Simulation summary

We ran r2SCAN on monoclinic RhSnBr5 (P21, no. 4) and found that its density ρ is 4.26 g/cm3, its decomposition energy (negative if stable) is -7 meV atom⁻¹ and its cohesive energy per atom is 2.89 eV/atom.

When orthorhombic LuHf2ZrN5 (Cmcm, no. 63) is calculated with r2SCAN, the density ρ is 10.29 g/cm3, the decomposition energy (negative if stable) is -19 meV atom⁻¹ and the cohesive energy per atom is 7.11 eV/atom.

When trigonal CaCu2Se2 (P-3m1, no. 164) is calculated with r2SCAN, the density ρ is 5.54 g/cm3, the decomposition energy (negative if stable) is 50 meV atom⁻¹ and the cohesive energy per atom is 3.96 eV/atom.

When FeTiTe (F-43m) is calculated with r2SCAN, the density ρ is 7.70 g/cm3, the decomposition energy (negative if stable) is 150 meV atom⁻¹ and the cohesive energy per atom is 4.28 eV/atom.

Experimentally, LiZnN (F-43m) has a density of 4.61 g/cm³ (antifluorite type). When Nowotny–Juza LiZnN is calculated with r2SCAN+rVV10, the density ρ is 5.03 g/cm3, the decomposition energy (negative if stable) is -100 meV atom⁻¹ and the cohesive energy per atom is 3.12 eV/atom.

We ran r2SCAN on C15 CaIr2 (Fd-3m) and found that its density ρ is 13.21 g/cm3, its decomposition energy (negative if stable) is 21 meV atom⁻¹, its cohesive energy per atom is 5.97 eV/atom and its DOS(E_F) is 0.61 per eV per atom.

When hexagonal InAlO3 (P63/mmc, no. 194) is calculated with r2SCAN, the density ρ is 5.80 g/cm3, the decomposition energy (negative if stable) is 32 meV atom⁻¹ and the cohesive energy per atom is 5.45 eV/atom.

When orthorhombic Sc2TiO5 (Cmc21, no. 36) is calculated with r2SCAN, the density ρ is 3.63 g/cm3, the decomposition energy (negative if stable) is -6 meV atom⁻¹ and the cohesive energy per atom is 7.02 eV/atom.

We ran r2SCAN on Ba2LaIn5As6 (P3m1) and found that its density ρ is 5.66 g/cm3, its decomposition energy (negative if stable) is 29 meV atom⁻¹ and its cohesive energy per atom is 3.52 eV/atom.

We ran r2SCAN+rVV10 on monoclinic Cs3SiB11H2 (C2/m, no. 12) and found that its density ρ is 3.76 g/cm3, its decomposition energy (negative if stable) is 24 meV atom⁻¹ and its cohesive energy per atom is 4.95 eV/atom.

We ran r2SCAN+rVV10 on tetragonal Li2TlCa4InO8 (I4mm, no. 107) and found that its density ρ is 5.10 g/cm3, its decomposition energy (negative if stable) is 49 meV atom⁻¹ and its cohesive energy per atom is 4.91 eV/atom.

When tetragonal Sr15Ti16N32 (P4mm, no. 99) is calculated with PBEsol, the density ρ is 4.61 g/cm3, the decomposition energy (negative if stable) is 59 meV atom⁻¹ and the DOS(E_F) is 0.27 per eV per atom.

We ran r2SCAN on rhombohedral TiNb2B6 (R-3m, no. 166) and found that its density ρ is 6.12 g/cm3, its decomposition energy (negative if stable) is -3 meV atom⁻¹, its cohesive energy per atom is 6.97 eV/atom and its DOS(E_F) is 0.24 per eV per atom.

We ran r2SCAN on MgWO4·H2O (P21/c) and found that its density ρ is 4.63 g/cm3, its decomposition energy (negative if stable) is 25 meV atom⁻¹ and its cohesive energy per atom is 5.27 eV/atom.

Measurements on CsCdBr3 (hexagonal, P63/mmc) find a density of 4.77 g/cm³. We ran r2SCAN on cubic CsCdBr3 (Pm-3m, no. 221) and found that its density ρ is 4.74 g/cm3 and its cohesive energy per atom is 2.62 eV/atom.

When AlRuO4 (Cmmm) is calculated with r2SCAN, the density ρ is 5.44 g/cm3, the decomposition energy (negative if stable) is 26 meV atom⁻¹ and the cohesive energy per atom is 5.51 eV/atom.

When Nb4VTe4 (I4/m) is calculated with r2SCAN, the density ρ is 7.43 g/cm3, the decomposition energy (negative if stable) is 47 meV atom⁻¹, the cohesive energy per atom is 4.84 eV/atom and the DOS(E_F) is 0.35 per eV per atom.

We ran r2SCAN on Ti20PtCu16P24Te8 (P-3m1) and found that its density ρ is 5.66 g/cm3, its decomposition energy (negative if stable) is 68 meV atom⁻¹, its cohesive energy per atom is 4.55 eV/atom and its DOS(E_F) is 0.32 per eV per atom.

We ran r2SCAN on orthorhombic Ta5FeRu6 (Immm, no. 71) and found that its density ρ is 14.11 g/cm3, its decomposition energy (negative if stable) is 37 meV atom⁻¹, its cohesive energy per atom is 7.21 eV/atom and its DOS(E_F) is 0.44 per eV per atom.

When Zn3MoN4 (Pmn21) is calculated with r2SCAN, the density ρ is 5.96 g/cm3, the decomposition energy (negative if stable) is -128 meV atom⁻¹ and the cohesive energy per atom is 3.99 eV/atom.

When monoclinic Ni2AlP (P21/c, no. 14) is calculated with r2SCAN, the density ρ is 5.97 g/cm3, the decomposition energy (negative if stable) is 48 meV atom⁻¹, the cohesive energy per atom is 4.63 eV/atom and the DOS(E_F) is 0.28 per eV per atom.

We ran r2SCAN on tetragonal Ti2Ga2Al5 (I4/mmm, no. 139) and found that its density ρ is 4.30 g/cm3, its decomposition energy (negative if stable) is 23 meV atom⁻¹, its cohesive energy per atom is 4.04 eV/atom and its DOS(E_F) is 0.39 per eV per atom.

We ran r2SCAN on Nb4VS4 (C2/m) and found that its density ρ is 5.98 g/cm3, its decomposition energy (negative if stable) is 61 meV atom⁻¹, its cohesive energy per atom is 5.71 eV/atom and its DOS(E_F) is 0.48 per eV per atom.

We ran r2SCAN+rVV10 on rhombohedral NaTh2Ga2Ge2N2 (R-3m, no. 166) and found that its density ρ is 7.23 g/cm3, its decomposition energy (negative if stable) is 10 meV atom⁻¹, its cohesive energy per atom is 5.14 eV/atom and its DOS(E_F) is 0.35 per eV per atom.

We ran r2SCAN+rVV10 on hexagonal MoZn15 (P-6m2, no. 187) and found that its density ρ is 7.97 g/cm3, its decomposition energy (negative if stable) is 48 meV atom⁻¹, its cohesive energy per atom is 1.93 eV/atom and its DOS(E_F) is 0.44 per eV per atom.

We ran r2SCAN on rosiaite-type PbSb2O6 and found that its density ρ is 6.83 g/cm3, its decomposition energy (negative if stable) is -84 meV atom⁻¹ and its cohesive energy per atom is 4.29 eV/atom.

When orthorhombic MoIr5Pt3 (Imm2, no. 44) is calculated with r2SCAN, the density ρ is 20.67 g/cm3, the decomposition energy (negative if stable) is 18 meV atom⁻¹, the cohesive energy per atom is 6.63 eV/atom and the DOS(E_F) is 0.65 per eV per atom.

When Ba5Al12SnO24 (P3) is calculated with r2SCAN, the density ρ is 4.01 g/cm3, the decomposition energy (negative if stable) is 30 meV atom⁻¹ and the cohesive energy per atom is 6.18 eV/atom.

We ran r2SCAN on Cr2SnF8 (P-1) and found that its density ρ is 3.90 g/cm3, its decomposition energy (negative if stable) is 14 meV atom⁻¹ and its cohesive energy per atom is 4.47 eV/atom.

We ran r2SCAN on Li2SrSiO4 (I-42m) and found that its density ρ is 3.61 g/cm3, its decomposition energy (negative if stable) is 9 meV atom⁻¹ and its cohesive energy per atom is 5.50 eV/atom.

We ran r2SCAN on SrLaGaTiO6 (R3) and found that its density ρ is 6.18 g/cm3, its decomposition energy (negative if stable) is 3 meV atom⁻¹ and its cohesive energy per atom is 6.24 eV/atom.

When tetragonal Mg3MoO4(SO4)2 (I41/amd, no. 141) is calculated with r2SCAN, the density ρ is 3.57 g/cm3, the decomposition energy (negative if stable) is 110 meV atom⁻¹ and the cohesive energy per atom is 4.96 eV/atom.